According to B2GP-PLYP-D3(BJ)//ωB97X-D3(BJ), the gas-phase dissociation BF3(py) → BF2(py) + F (py: pyridine) (remark: not checked against measurements) has a 0 K bond dissociation energy of 5.88 eV.
At the optB88-vdW//rev-vdW-DF2 level, the reaction Ti(CH3CH(CH3)O)3N* → Ti(CH3CH(CH3)O)3* + N* on N/Ti-terminated TiN(100) (remark: the same calculation in rev-vdW-DF2 missed its lab check; the saddle has no imaginary mode on a rigid slab) shows an energy barrier for the surface reaction from the adsorbed initial state of 2.53 eV.
At the LAK on r²SCAN geometries level, an O atom (bonded to 1 Ga and 3 Zn; 3.85 Å from the defect) at interstitial H (charge +1; as a hydroxyl; nearest metals Zn at 2.6 Å, In at 2.6 Å, In at 2.7 Å, Zn at 2.9 Å and Zn at 3.1 Å) in low-density a-InGaZnO4 model with ρ = 5.24 g·cm⁻³ (remark: such values missed their lab check; a learned potential made the glass) shows a ¹⁷O C_Q of 2.32 MHz.
At the RPBE//rev-vdW-DF2 level, SiH2Cl(a) → SiH2(a) + Cl(a) on the Ru(0001) facet (remark: not checked against measurements) shows a ΔEr (each adsorbed species calculated separately) of -0.24 eV.
According to DD-PBE0 on HSE06 geometries, C substituting for O in quartz (silicon(IV) oxide) (space group P3221, #154) (charge +1, spin 1/2, about C1 symmetry, nucleus: Si with 4 O at 1.59 to 1.64 Å, 4.24 Å from the atom with the most spin) (remark: this charge is never the stable one; the isotropic part lacks core polarization) has a Fermi-contact hyperfine coupling a for silicon-29 of -8.05 MHz and an axial spin-dipolar term b of the ²⁹Si A-tensor (A∥ = a_iso + 2b) of -0.78 MHz.
According to ωB97M-V//r²SCAN+rVV10, the reaction Ge-H* + SiH3Cl → Ge-SiH2Cl* + H2 on H-passivated Ge(100)-2×1 with each dimer atom bonded to one H (cell footprint 1.28 nm²) (remark: not checked against measurements) has a reaction energy to the adsorbed products, relative to the separated reactants of -0.42 eV, a reaction energy including product desorption, relative to the separated reactants of -0.33 eV and a by-product desorption energy of 0.09 eV.
At the PBE0-D3(BJ)//ωB97X-D3(BJ) level, the gas-phase dissociative ionization e⁻ + SiMe(NH2)2 → Si(NH2)2 + CH3⁺ + 2 e⁻ (remark: not checked against measurements) shows a 0 K thermochemical threshold energy of 11.75 eV.
According to r²SCAN+rVV10, a surface N atom (bonded to 5 Ta, and to Mo of the adsorbate; 0.6 Å below the adsorbate-free surface's top heavy atom) beside intact adsorbed MoO2Cl2 on clean, distorted cubic TaN(100) surface (surface coverage 0.65 nm⁻²) (remark: the thin slab distorts; the surface is metastable, as it has a lower form) has a distance from N to its nearest bonded Ta neighbour of 2.23 Å, a longest N–Ta bond length of 2.26 Å and a r(N_surf–Mo_ads) of 2.13 Å.